Calculations on the gas-phase reaction TeH(vinyl) → Te + C2H4 with PBE0-D3(BJ) yield an imaginary frequency of the transition state (absolute value) of 705 1/cm, a r‡(Te···H), breaking of 1.785 Å, a r‡(Te···C), breaking of 2.200 Å and a length of the incipient C-H bond at the first-order saddle point of 1.365 Å.
With PBE0-D3(BJ), we obtain for the gas-phase reaction Mg(NEt2)2 + NH3 → Mg(NH2)(NEt2) + HNEt2 an imaginary frequency of the transition state (absolute value) of 1260 1/cm, a r‡(N···H), breaking of 1.281 Å, a r‡(Mg···N), breaking of 2.071 Å, a length of the incipient N-H bond at the first-order saddle point of 1.355 Å and a length of the incipient Mg-N bond at the first-order saddle point of 2.067 Å.
With PBE0-D3(BJ), we obtain for the gas-phase reaction ZnMe(OEt) → ZnMe(OH) + C2H4 an imaginary frequency of the transition state (absolute value) of 1515 1/cm, a r‡(C···H), breaking of 1.568 Å, a r‡(O···C), breaking of 1.672 Å and a length of the incipient O-H bond at the first-order saddle point of 1.133 Å.
Calculations on the gas-phase reaction (CH3)2NNH2 → CH3NCH2 + NH3 with PBE0-D3(BJ) yield an imaginary frequency of the transition state (magnitude) of 544 1/cm, a d(C–H) at the transition state for the bond being cleaved of 1.887 Å, a stretched N–N distance of the dissociating bond in the transition state of 1.488 Å and a transition-state N–H distance for the bond being formed of 1.075 Å.